We ran r²SCAN on tetragonal Be5 Cu2 Ni5 Zn2 (#99) (remark: the magnetic order is undecided) and found that its magnetisation is 0.01 T.